Calculated properties

| Compound | Symmetry | System | Method | Remark | Average electron effective mass [m_0] |
|---|---|---|---|---|---|
| HgBr | I4/mmm | on the lattice of HgCl | HLE17 | - | 0.36 |
| CH6N4O4 | P21/c, No. 14 | at 8 GPa | PBEsol+D3 | - | 2.73 |
| I4Sb4Se3Te | P3m1, No. 156 | - | HSE06+D3 | - | 0.85 |
| monoclinic Cu2S3Si | Cc, No. 9 | - | r2SCAN+D3(BJ)-ATM | - | 0.28 |
| ordered W0.5Mo0.5S0.25Se1.75 | P3m1, No. 156 | +0.5% biaxial strain in the (0001) plane | GFN1-xTB (tight binding) | doubtful: it relaxed to a cell whose proportions differ from the given one's by over 8% | 0.96 |
| C4H8N2O2Se | P-1 | - | DFT (LDA) | doubtful | 3.46 |
| C6H12S2 | P-1, No. 2 | - | r2SCAN+D3(BJ) | doubtful | 3.51 |
| C6H14Te5 | C2 | at 3 GPa | GLLB-SC | doubtful | 1.14 |
| titanium tungsten oxide (TiW2O8) | P-3m1, No. 164 | on the lattice of ZrW2O8 | HSE06+D3 | - | 0.92 |
| C3Si2 | C2/m, No. 12 | - | DFT-r2SCAN | - | 0.56 |
| C14H18Ag2Cl4N2 | C2/m, No. 12 | - | TPSS | doubtful | 1.69 |
| ordered CdPbSe0.5Te1.5 | Amm2, No. 38 | - | SOGGA | - | 0.27 |
| barium arsenide (BaAs) | P-6m2, No. 187 | - | DFT-r2SCAN | - | 0.20 |
| SnPtS4 | P2/m | - | DFT-HSE06 | - | 0.51 |
| LiNbO3-type O3SnZn | - | +1.5% biaxial strain in the (11-20) plane | BEEF-vdW | - | 0.16 |
| AgGaO8Se2 | C2/m, No. 12 | +2.4% uniaxial strain along [001] | DFT-HSE06 | - | 0.43 |